crystal; case; functional; remark; result
(111) surface of silicon with one F atop every top-layer Si atom; etch step (*Si)3Si• + NF3(g) → (*Si)3SiF + NF2(g) (the dangling bond taking F from NF3), 1.15 nm² surface cell; RPBE//r²SCAN+rVV10; "r2SCAN+rVV10 missed its lab check on barriers; semilocal DFT tends to lower or remove radicals' barriers"; "activation energy from the adsorbed state 0.03 eV; ETS relative to the separated reactants 0.22 eV; Ea,rev (from the adsorbed products) 3.01 eV; overall barrier including desorption (largest rise from any state to a later one) 0.22 eV"
β-Si3N4(0001) with 6.0 NH2 and 6.0 NH per nm²; "etch step (*N)2(*NH)Zr(NH2) + HF(g) → (*N)2(*NH)ZrF + NH3(g) (HF replacing NH2; Zr in place of the reacting Si atom; the site also has a dative bond to *NH), 1.50 nm² cell"; RPBE//r²SCAN+rVV10; "r2SCAN+rVV10 missed its lab check on barriers; a barrierless path may exist; a higher saddle may lie on the way; the saddle covers only a later part of the step; the saddle may be that of another motion"; "activation energy relative to the start of the reaction path 0.19 eV; ETS (relative to separated reactants) -1.31 eV; overall energy barrier (largest increase from any state to a subsequent one, including desorption) 0.19 eV"
(2×2) oxygen-covered Ru(0001) surface at 1/4 monolayer coverage in hcp sites; reaction NH3 → NH2* + H* (dissociative adsorption), 1.01 nm² surface cell; rev-vdW-DF2//r²SCAN+rVV10; r2SCAN+rVV10 missed its lab check on barriers; "activation energy from the adsorbed state 1.50 eV; TS energy vs. separated reactants 0.00 eV; activation energy of the reverse reaction 0.32 eV"
phosphosilicate glass (P/Si molar ratio 0.125, simulated as Si32P4O74); reaction P-O + H2O → P-OH + H-O of one molecule with one P-O bond, average of 3 typical bonds; rev-vdW-DF2 on r²SCAN+rVV10 geometries; "barely checked against measurements; the glass is a bond-switching model; probably about 0.2 eV too low, to judge by coupled cluster on molecules; the H passes by way of another atom; at some sites a higher saddle may lie on the way; at some sites it includes the molecule's move from another atom, where it may react more easily"; activation energy Ea from the lowest-energy pre-reaction state at the bond 1.57 eV
α-cristobalite SiO2(101) with 4.9 single silanols per nm²; "etch step (*O)3Hf(OH) + HF(g) + H2O(g) → (*O)3HfF + H2O(g) + H2O(g) (HF replacing OH, with H2O as the proton's relay; Hf in place of the reacting Si atom), 1.63 nm² cell"; rev-vdW-DF2//r²SCAN+rVV10; "r2SCAN+rVV10 missed its lab check on barriers; a barrierless path may exist; the saddle may be that of another motion"; "activation barrier (from an intermediate) 0.63 eV; ETS (relative to separated reactants) -1.44 eV; reverse activation energy from an intermediate 0.70 eV; overall energy barrier (largest increase from any state to a subsequent one, including desorption) 1.61 eV"
bare W(110); reaction Hf(NMe2)4 → Hf(NMe2)3* + NMe2* (Hf(NMe2)4 = tetrakis(dimethylamido)hafnium), 1.13 nm² cell; RPBE//r²SCAN+rVV10; "r2SCAN+rVV10 missed its lab check on barriers; a higher saddle may lie on the way"; "activation barrier from the adsorbed state 0.45 eV; apparent activation energy relative to the separated reactants 0.25 eV"
otherwise H-covered Ge(001) with a (2×1) reconstruction; "reaction SiH2Cl* + H* → SiH2* + HCl(g) (elimination from an adsorbed fragment; the group's Cl leaves with the other site's H) at neighbouring atoms of two dimers in one row (Ge-SiH2Cl and Ge-H), 2.56 nm² surface cell"; r²SCAN+rVV10; not checked against measurements; activation energy from the start of the reaction path 2.66 eV
clean TiN(100); reaction pyrrole → C4H4N* + H* (by C-H scission, on the surface's metal atoms), 1.16 nm² supercell; optB88-vdW//r²SCAN+rVV10; r2SCAN+rVV10 missed its lab check on barriers; "activation barrier from the adsorbed state 1.72 eV; apparent activation energy relative to the separated reactants 0.95 eV"
Si(001) surface with a 2×1 surface unit cell and Cl termination; "reaction P(SiH3)3(g) + Cl* → P(SiH3)2* + SiH3Cl(g) (exchange with a surface group; the two bonds swap partners) at a surface Ge atom next to Si, 2.36 nm² surface cell"; ωB97M-V//r²SCAN+rVV10 with a CCSD(T) cluster correction; not checked against measurements; "activation energy from the adsorbed state 0.89 eV; TS energy vs. separated reactants 0.50 eV; activation energy of the reverse reaction starting from the adsorbed products 0.84 eV"
clean Mo(110); "reaction IMe → C5H7N2* + H* (by C-H scission; IMe = 1,3-dimethylimidazol-2-ylidene), 1.12 nm² supercell"; RPBE//r²SCAN+rVV10; r2SCAN+rVV10 missed its lab check on barriers; "activation barrier from the adsorbed state 1.09 eV; apparent activation energy relative to the separated reactants -0.53 eV"
Cu2O(100) with 5.6 bridging OH per nm² (a model of copper's native oxide); "reaction Ru(cymene)(chd) → C16H21Ru* + H* (by C-H scission; Ru(cymene)(chd) = (1,3-cyclohexadiene)(p-cymene)ruthenium), 1.43 nm² cell"; rev-vdW-DF2//r²SCAN+rVV10; "r2SCAN+rVV10 missed its lab check on barriers; a lower path may exist; crowded by its periodic images"; activation barrier from the adsorbed state 1.53 eV
NH2- and H-covered AlN(10-10), each outermost Al bearing one NH2 and each outermost N one H; reaction N-H* + Hf(NEtMe)4 → N-Hf(NEtMe)3* + HNEtMe (first ligand exchange), 0.93 nm² surface cell; r²SCAN+rVV10; "this method missed its lab check on barriers; crowded by its periodic images"; "activation energy from the adsorbed state 0.77 eV; TS energy vs. separated reactants -0.47 eV; activation energy of the reverse reaction starting from the adsorbed products 0.41 eV; overall energy barrier including desorption (largest rise from any state to a later one) 0.77 eV"
hydroxylated α-Al2O3(0001), with 15.3 bridging OH per nm²; reaction O-H* + MoOCl4 → O-MoOCl3* + HCl (first ligand exchange), 1.37 nm² cell; HSE06-D3(BJ)//r²SCAN+rVV10; "r2SCAN+rVV10 missed its lab check on barriers; a lower path may exist"; "activation barrier relative to an intermediate 0.50 eV; TS energy vs. separated reactants -0.55 eV; reverse activation energy from an intermediate 0.80 eV; overall energy barrier including desorption (largest rise from any state to a later one) 0.85 eV"
clean Cu(110); reaction SiMe3(NMe2) → SiMe3* + NMe2* (SiMe3(NMe2) = (dimethylamino)trimethylsilane), 1.08 nm² supercell; r²SCAN+rVV10; "this method missed its lab check on barriers; a lower path may exist"; "activation barrier from the adsorbed state 1.49 eV; apparent activation energy relative to the separated reactants 0.19 eV"
(0001) surface of rhenium carrying 1.0 F per nm² on the terrace; etch step *ReF4 + *F → ReF5(g) (the Re is an adatom, and takes F from the terrace), 1.05 nm² surface cell; RPBE//r²SCAN+rVV10; "not checked against measurements; a higher saddle may lie on the way"; "barrier height 0.77 eV; Ea,rev (from the adsorbed products) 0.09 eV"
unmodified (001) face of monoclinic-phase WO3; etch step HF(g) → F (on 1 W) + H (on 1 O) (HF splitting its H-F bond, starting over W and O), 1.08 nm² surface cell; ωB97M-V//r²SCAN+rVV10; not checked against measurements; "activation energy from the adsorbed state 0.58 eV; ETS relative to the separated reactants -0.15 eV; activation energy of the reverse reaction 0.40 eV"